First-principles data

When CdPbF6 (space group R-3) is calculated with DFT (LDA), the ΔHf is -2.29 eV/atom. When MoAu3 (space group R-3m) is calculated with DFT-HSE06, the lowest zone-center optical phonon frequency (negative if imaginary) is 39.98 1/cm. When Mg2NbZn3 (space group P4/mmm) is calculated with BEEF-vdW, the volume is 17.3 Å³ per atom. When Sr2Ti2SnO8 (space group C2/m) is calculated with MACE-MPA-0 (machine-learned potential), the highest Gamma-point phonon wavenumber of the calculated cell is 625.2 1/cm. We ran DFT-HSE06 on Ti3TaGe2 (space group P-3m1) and found that its computed bandgap is 0.00 eV. When Ta4NiAl (space group I422) is calculated with MACE-MPA-0 (machine-learned potential), the shear modulus (VRH average) is 63.89 GPa, the VRH Young's modulus is 173.7 GPa, the elastic constant C11 is 303.9 GPa, the elastic constant C12 is 190.1 GPa, the elastic constant C13 is 148.0 GPa and the elastic constant C33 is 284.6 GPa. When Hf2SSe2Te (space group P3m1) is calculated with SCAN+rVV10, the ΔHf is -1.39 eV/atom. When Ag2Ga2STe3 (space group C2) (external pressure of 3 GPa) is calculated with WC, the volume is 26.0 Å³ per atom. We ran DFT (LDA) on RbKO (space group F-43m) and found that its lowest zone-center optical phonon frequency (negative if imaginary) is 138.4 1/cm. When Mg4ZnSSeTe3 (space group Cm) is calculated with WC, the computed smallest valence-to-conduction band gap at the same k-point is 1.566 eV. When SrCaAl2Si2O8F2 (space group C2) (-0.75% (010) biaxial strain) is calculated with DFT-r2SCAN, the volume is 11.0 Å³ per atom. When MgCd2ZnSe4 (space group P3m1) is calculated with PET-MAD-S 1.6 (machine-learned potential), the bulk modulus B0 is 50 GPa.